Relaxed structures from a DFT study of Ge on Si's site next to a vacancy of C in SiC (P63mc); 4H polytype, on the C site with 4 Si at 1.89 Å and the Si site with 4 C at 1.89 to 1.90 Å

They can include metastable forms, forms that only their symmetry keeps from distorting, and reference structures, such as a clean host or a free molecule. Many lattices were held, and may come from another functional. Learned potentials proposed many of the starting structures, and made any amorphous part.

A supercell with the defect (79 C, 1 Ge and 79 Si atoms), relaxed in r2SCAN:
159
Lattice="-6.1558 10.6622 0 7.6948 -2.6655 -10.0772 -12.3116 -5.3311 0" pbc="T T T"
Si 4.613 -2.664 -10.071
Si -6.179 -0.016 -10.054
Si 3.081 -0.006 -10.068
Si -7.72 2.651 -10.055
Si -4.636 2.653 -10.056
Si 4.607 2.659 -10.075
Si 3.066 5.324 -10.069
C -6.141 -5.322 -8.19
C -3.065 -5.327 -8.199
C -7.699 -2.665 -8.189
C -4.607 -2.654 -8.198
C -1.533 -2.662 -8.198
C 1.542 -2.665 -8.192
C 4.622 -2.651 -8.171
C -9.238 -0.001 -8.178
C -6.168 -0.003 -8.175
C -3.069 0.007 -8.192
C 0.005 0.001 -8.192
C 3.094 -0.003 -8.169
C -10.774 2.664 -8.19
C -7.704 2.658 -8.175
C -4.618 2.666 -8.174
C -1.545 2.672 -8.21
C 1.538 2.666 -8.188
C -6.148 5.335 -8.193
C -3.076 5.329 -8.207
C -0.001 5.335 -8.19
Si -4.6 -6.218 -7.578
Si 0.003 -3.552 -7.562
Si -6.147 -3.538 -7.578
Si -3.07 -3.548 -7.568
Si -4.612 -0.874 -7.569
Si -1.534 -0.886 -7.561
Si 1.546 -0.889 -7.554
Si -3.075 1.783 -7.559
Si -0.005 1.78 -7.567
Si 3.078 1.777 -7.551
Si -7.681 4.44 -7.569
Si -4.612 4.446 -7.559
Si -1.54 4.445 -7.567
Si 1.534 4.442 -7.554
Si -3.075 7.11 -7.561
Si 0 7.111 -7.552
Si -7.701 -0.894 -7.543
Si 4.648 -0.87 -7.523
Si -9.242 1.776 -7.543
Si -6.16 1.776 -7.549
C -9.227 -3.555 -5.656
C -6.127 -3.5 -5.697
C -3.066 -3.544 -5.674
C -10.773 -0.887 -5.659
C -1.53 -0.883 -5.667
C 1.557 -0.886 -5.659
C -4.603 -0.85 -5.685
C -12.309 1.787 -5.656
C -6.156 1.78 -5.658
C -3.068 1.79 -5.664
C 0.002 1.781 -5.668
C -10.715 4.444 -5.696
C -7.659 4.437 -5.685
C -4.603 4.449 -5.665
C -1.533 4.45 -5.668
C -6.15 7.111 -5.667
C -3.067 7.123 -5.663
C -7.615 -6.172 -5.573
C -7.696 -0.895 -5.645
C -9.242 1.782 -5.645
Si -4.592 -2.609 -5.073
Si -9.175 5.328 -5.073
Si -9.216 -5.325 -5.017
Si -5.988 -5.231 -5.032
Si -10.769 -2.665 -5.039
Si -7.682 -2.682 -5.03
Si -1.53 -2.659 -5.044
Si -12.309 0.008 -5.038
Si -9.236 0 -5.031
Si -6.154 0.005 -5.038
Si -3.065 0.017 -5.042
Si 0.009 0.004 -5.04
Si -13.837 2.679 -5.017
Si -10.782 2.688 -5.03
Si -7.692 2.667 -5.038
Si -4.612 2.669 -5.04
Si -1.533 2.675 -5.04
Si -6.139 5.332 -5.042
Si -3.068 5.338 -5.038
Si -4.614 7.998 -5.039
C -4.598 -2.561 -3.205
C -6.169 -0.005 -3.151
C -3.072 0.017 -3.153
C -4.622 2.659 -3.15
C -9.139 5.298 -3.205
C -6.144 5.323 -3.152
C -7.696 8 -3.156
C -4.643 7.979 -3.151
C -9.286 -5.363 -3.138
C -7.651 -2.774 -3.14
C -10.771 -2.674 -3.15
C -12.316 0.007 -3.149
C -9.241 -0.005 -3.145
C -0.012 -0.001 -3.15
C -13.904 2.633 -3.137
C -7.706 2.657 -3.15
C -1.534 2.673 -3.15
C -10.845 2.758 -3.141
C -3.082 5.32 -3.148
Ge -10.834 6.187 -2.773
Si -10.792 -4.449 -2.511
Si -12.306 -1.772 -2.519
Si -9.22 -1.817 -2.517
Si -6.154 -1.788 -2.53
Si -3.067 -1.76 -2.527
Si -13.863 0.872 -2.51
Si -10.798 0.92 -2.517
Si -7.698 0.885 -2.521
Si -4.621 0.882 -2.52
Si -1.541 0.897 -2.52
Si -15.434 3.526 -2.512
Si -6.161 3.548 -2.519
Si -3.082 3.547 -2.519
Si -9.242 3.561 -2.53
Si -7.677 6.223 -2.528
Si -4.619 6.207 -2.518
Si -6.166 8.883 -2.52
Si -7.718 -4.63 -2.435
Si -12.486 3.623 -2.433
C -10.825 6.19 -0.669
C -10.784 -4.448 -0.619
C -12.309 -1.777 -0.625
C -9.231 -1.783 -0.629
C -6.162 -1.782 -0.636
C -13.86 0.879 -0.618
C -10.775 0.893 -0.628
C -7.694 0.887 -0.628
C -4.619 0.885 -0.622
C -1.543 0.888 -0.623
C -15.405 3.543 -0.616
C -12.337 3.534 -0.569
C -6.155 3.549 -0.619
C -3.08 3.549 -0.622
C -9.239 3.551 -0.636
C -13.879 6.205 -0.57
C -7.704 6.218 -0.633
C -4.624 6.215 -0.622
C -9.239 8.883 -0.629
C -6.162 8.881 -0.624
Si -10.77 -2.668 -0.005
Si -7.697 -2.669 0
Si -12.311 0.002 -0.005
Si -9.233 0 -0.01
Si -6.158 -0.005 -0.004
Si -10.775 2.664 0.001
Si -7.697 2.664 -0.004
Si -1.539 2.665 -0.002
Si -9.257 5.329 -0.037
Si -6.164 5.328 -0.001
Si -10.787 7.98 -0.035
Si -7.703 7.994 -0.003
Si -6.164 10.656 0.001
